{"compound": "La5BiS4", "space_group": "C2/m", "method": "r2SCAN+rVV10", "imaginary part of the interband dielectric function at 0.5 eV": 50, "imaginary part of the interband dielectric function at 0.75 eV": 15, "imaginary part of the interband dielectric function at 1 eV": 6.9, "imaginary part of the interband dielectric function at 1.25 eV": 4.0, "imaginary part of the interband dielectric function at 1.5 eV": 3.4, "imaginary part of the interband dielectric function at 2 eV": 3.0}
{"compound": "Ti4Ta4Mo3", "space_group": "C2/m", "method": "r²SCAN", "imaginary part of the interband dielectric function at 3 eV": 20, "imaginary part of the interband dielectric function at 5 eV": 15}
{"compound": "AlLaGe", "space_group": "I41md", "method": "r²SCAN", "imaginary part of the interband dielectric function at 0.5 eV": 84, "imaginary part of the interband dielectric function at 0.75 eV": 45, "imaginary part of the interband dielectric function at 1 eV": 30, "imaginary part of the interband dielectric function at 1.25 eV": 29, "imaginary part of the interband dielectric function at 1.5 eV": 23, "imaginary part of the interband dielectric function at 2 eV": 14}
{"compound": "GaRhNi2", "space_group": "P4/mmm", "method": "r²SCAN", "imaginary part of the interband dielectric function at 3 eV": 13, "imaginary part of the interband dielectric function at 5 eV": 9.0}